Simulation summary

According to r2SCAN0, Ruddlesden-Popper Ba2ZrO4 has a theoretical smallest direct band-gap energy Eg,dir of 5.97 eV, a ρ of 6.10 g/cc and a decomposition energy ΔEd (compound minus competing phases) of -10 meV per atom.

According to r²SCAN, monoclinic CaLaMnNbO6 [Pc, No. 7] has an E_f of -3.1 eV atom⁻¹.

According to r²SCAN, tetragonal Rb2SeCl4 [P4/mmm, No. 123] has a theoretical band gap of 2.1 eV.

According to r²SCAN, Hg2Cd [I4/mmm] has a volume of 24 Å3/atom.

At the the study of a defect (r2SCAN+rVV10, against HSE06's band edges) level, the point defect Ni(Ga) in rhombohedral Ga7Te10 [R32, No. 155] shows a formation energy of the defect with the Fermi level at mid-gap, under growth conditions that favour it of 0.99 eV.

At the r²SCAN level, orthorhombic ThCuAl2 [Cmcm, No. 63] shows a net spin moment of 0.0 μB/atom.

At the r²SCAN level, L21 ScPd2In shows a bulk modulus of 133 GPa.

According to r²SCAN, MnP-type PtGe [Pnma, No. 62] has a ρ of 13.54 g/cc, a decomposition energy ΔEd (compound minus competing phases) of -32 meV per atom, an atomisation energy per atom of 5.25 eV atom⁻¹ and a DOS at EF of 0.24 per eV per atom.